{"formula": "tetragonal LiCu2BiS4", "sg": "I-42m, no. 121", "xc": "MS1", "calculated bandgap [eV]": 0.0}
{"formula": "trigonal Ge3SeTe2", "sg": "P3m1, no. 156", "case": "(0001) plane strained biaxially by +2.4%", "xc": "GGA-PBEsol", "calculated minimum vertical band gap [eV]": 0.415}
{"formula": "2H-SiC", "sg": "P63mc", "case": "+4.5% shear strain between [1-100] and [11-20]", "xc": "HSE06", "calculated bandgap [eV]": 3.1, "experiment": "unstrained SiC (2H, P63mc): band gap = 3.2 eV"}
{"formula": "monoclinic Li2MgTiSe4", "sg": "P2/m, no. 10", "xc": "GGA-PBEsol", "mean atomic volume [Å³ per atom]": 19}
{"formula": "hexagonal iridium trioxide", "sg": "P6322, no. 182", "xc": "LDA", "mean atomic volume [Å³ per atom]": 10}
{"formula": "Y6C3Se2S", "sg": "C2/m", "xc": "GGA-PBEsol", "remark": "without LO-TO splitting", "top zone-centre optical mode [cm-1]": 455}
{"formula": "monoclinic Mg2Nb2O7", "sg": "C2/m, no. 12", "xc": "MS1", "harmonic mean of the directional hole effective masses [m0]": 1.545}
{"formula": "rhombohedral Sc2RuCo3", "sg": "R-3m, no. 166", "xc": "GGA-PBEsol", "mean atomic volume [Å³ per atom]": 14}
{"formula": "monoclinic Zr3S4Se2", "sg": "Cm, no. 8", "xc": "LDA", "formation energy [eV/atom]": -1.6}
{"formula": "monoclinic Pb4Se2STe", "sg": "Cm, no. 8", "case": "+1% uniaxial deformation along [001]", "xc": "HSE06", "calculated minimum vertical band gap [eV]": 0.947}
{"formula": "hexagonal HfCuSn", "sg": "P-6m2, no. 187", "xc": "SevenNet-l3i5 (machine-learned potential)", "mean atomic volume [Å³ per atom]": 19}
{"formula": "beta′-molybdenum trioxide", "xc": "GGA-PBEsol", "direction-averaged optical dielectric constant": 6.195, "isotropically averaged refractive index n(λ → ∞)": 2.489, "experiment": "MoO3 (Pnma): electronic permittivity = 5.31, refractive index = 2.3"}
{"formula": "Mg3Zn3S2Se4", "sg": "Cm", "xc": "r²SCAN", "Mg-site bond length averaged over the 4 nearest neighbours [Å]": 2.506}
{"formula": "orthorhombic Nb5Ir", "sg": "Cmmm, no. 65", "xc": "r²SCAN+SOC", "mean atomic volume [Å³ per atom]": 17}
{"formula": "YNbO4", "sg": "I41/amd", "xc": "GGA-PBEsol", "c13 [GPa]": 85.16, "c33 [GPa]": 269.2, "c44 [GPa]": 30.47, "Poisson's ratio (Hill)": 0.358, "longitudinal sound speed in the polycrystalline material [km/s]": 6.360, "S-wave velocity of the polycrystalline material [km/s]": 2.995}
{"formula": "monoclinic CaTlSbBr2Cl4", "sg": "C2, no. 5", "case": "+3% uniaxial deformation along [001]", "xc": "DD-r²SCANH", "calculated bandgap [eV]": 4.7}